- In2Sc5TiAg4 (I4/mmm): DFT-r2SCAN net spin moment 0.19 μB per atom
- SrVF6 (R-3m), -1% biaxial strain in the (11-20) plane: r2SCANh net spin moment 0.12 μB per atom